Simulation summary

rhombohedral ScIn₃O₆ (R3), -0.8% biaxial strain in the (0001) plane by MACE-MPA-0 (machine-learned potential) → energy difference ΔE with respect to the unstrained lattice 1.543 meV per atom, mean in-plane stress σ∥ (positive = tensile) -2.396 GPa
tetragonal Fe₂Co₂PtNi₃ (P4mm), -1% uniaxial strain along [001] by MACE-MPA-0 (machine-learned potential) → energy difference ΔE with respect to the unstrained lattice 0.486 meV per atom, stress along the uniaxial loading direction (positive for tension) -1.284 GPa
trigonal In₃GaSe₂S₂ (P3m1), -2% biaxial strain in the (0001) plane by PET-OMat-S+D3(BJ) (machine-learned potential) → energy difference ΔE with respect to the unstrained lattice 6.070 meV per atom, mean in-plane stress σ∥ (positive = tensile) -1.876 GPa
rhombohedral Co₄SiGe₃ (R3), +2% biaxial strain in the (0001) plane by r²SCAN → energy difference ΔE with respect to the unstrained lattice 10.35 meV per atom, mean in-plane stress σ∥ (positive = tensile) 7.076 GPa
Hg4SSeTe2 (P3m1), +2.4% uniaxial strain along [0001] by r²SCAN → energy difference ΔE with respect to the unstrained lattice 3.282 meV per atom, stress along the uniaxial loading direction (positive for tension) 1.412 GPa
trigonal Co₃Cu₂ (P3̄m1), +3.6% uniaxial strain along [0001], other dimensions held by PBEsol (remark: doubtful) → energy difference ΔE with respect to the unstrained lattice 13.99 meV per atom
orthorhombic Hf₃Zr (Pmm2), +2.4% biaxial strain in the (010) plane, other dimensions held by PET-OMat-S (machine-learned potential) → energy difference ΔE with respect to the unstrained lattice 18.14 meV per atom, mean in-plane stress σ∥ (positive = tensile) 5.143 GPa
GeSSe, two-dimensional (2D) nanosheet, -0.8% biaxial strain in its plane by RPBE+D3 → energy difference ΔE with respect to the unstrained lattice 1.561 meV per atom, average in-plane stress σ2D (+ tensile, − compressive) -0.855 N/m
monoclinic ZrTi₃O₈ (Cm), +2.4% biaxial strain in the (100) plane, other dimensions held by LDA → energy difference ΔE with respect to the unstrained lattice 18.26 meV per atom, mean in-plane stress σ∥ (positive = tensile) 9.377 GPa
cubic aluminium arsenide, -3% biaxial strain in the (001) plane by MACE-MPA-0 (machine-learned potential) → energy difference ΔE with respect to the unstrained lattice 13.18 meV per atom, mean in-plane stress σ∥ (positive = tensile) -3.015 GPa
rhombohedral Co₄GeSi₃ (R3), +2% uniaxial strain along [11-20] by PBEsol → energy difference ΔE with respect to the unstrained lattice 3.992 meV per atom, stress along the uniaxial loading direction (positive for tension) 5.822 GPa
hexagonal indium mononitride, +1% biaxial strain in the (0001) plane by PBEsol → energy difference ΔE with respect to the unstrained lattice 2.214 meV per atom, mean in-plane stress σ∥ (positive = tensile) 2.417 GPa
1T-stannic sulfide, -2.4% biaxial strain in the (0001) plane, other dimensions held by PET-OMat-S+D3(BJ) (machine-learned potential) → energy difference ΔE with respect to the unstrained lattice 14.99 meV per atom, mean in-plane stress σ∥ (positive = tensile) -4.589 GPa
WTiMoS₆, two-dimensional (2D) nanosheet, -0.5% uniaxial strain in its plane, at right angles to a shortest lattice vector by GFN1-xTB (tight binding) → energy difference ΔE with respect to the unstrained lattice 0.093 meV per atom, uniaxial membrane stress (negative in compression) -0.370 N/m
CdI₂ (cadmium diiodide), two-dimensional (2D) nanosheet, +3% biaxial strain in its plane by PET-MAD-S 1.6 (machine-learned potential) → energy difference ΔE with respect to the unstrained lattice 9.458 meV per atom, average in-plane stress σ2D (+ tensile, − compressive) 0.900 N/m
rhombohedral Sc₂InAl₂N₅ (R3̄m), -3.6% biaxial strain in the (11-20) plane by PET-MAD-S 1.6 (machine-learned potential) → energy difference ΔE with respect to the unstrained lattice 44.88 meV per atom, mean in-plane stress σ∥ (positive = tensile) -20.57 GPa
Cd7S5Se2 (R3m), +2% uniaxial strain along [1-100], other dimensions held by PET-MAD-S 1.6+D3(BJ) (machine-learned potential) → energy difference ΔE with respect to the unstrained lattice 2.646 meV per atom, stress along the uniaxial loading direction (positive for tension) 1.651 GPa
ZnTlGaO4 (R3m), +2% uniaxial strain along [11-20], other dimensions held by PET-OMAD-S (machine-learned potential) → energy difference ΔE with respect to the unstrained lattice 3.124 meV per atom, stress along the uniaxial loading direction (positive for tension) 4.014 GPa
quartz (silicon(IV) oxide) (P3₂21), +3% uniaxial strain along [1-100], other dimensions held by Tersoff (force field) → energy difference ΔE with respect to the unstrained lattice 4.419 meV per atom, stress along the uniaxial loading direction (positive for tension) 3.503 GPa
monoclinic FeZn₁₃ (C2/m), +0.8% biaxial strain in the (001) plane by PET-OMAD-S (machine-learned potential) → energy difference ΔE with respect to the unstrained lattice 0.757 meV per atom, mean in-plane stress σ∥ (positive = tensile) 1.100 GPa
Hf2TiVO8 (Cm), -2.25% uniaxial strain along [001], other dimensions held by CHGNet 0.3.0+D3(BJ) (machine-learned potential) → energy difference ΔE with respect to the unstrained lattice 5.576 meV per atom, stress along the uniaxial loading direction (positive for tension) -6.235 GPa
CaCl2, sheet, +2.4% biaxial strain in its plane by r²SCAN → energy difference ΔE with respect to the unstrained lattice 4.551 meV per atom, average in-plane stress σ2D (+ tensile, − compressive) 0.732 N/m
orthorhombic Ge₃Si₂C (Imm2), +3% uniaxial strain along [001] by SevenNet-0 (machine-learned potential) (remark: doubtful: it relaxed to a cell whose proportions differ from the given one's by over 8%) → energy difference ΔE with respect to the unstrained lattice 2.986 meV per atom, stress along the uniaxial loading direction (positive for tension) 1.808 GPa
tetragonal CdHgSe₂ (P4̄m2), -1% biaxial strain in the (001) plane by WC → energy difference ΔE with respect to the unstrained lattice 0.596 meV per atom, mean in-plane stress σ∥ (positive = tensile) -0.350 GPa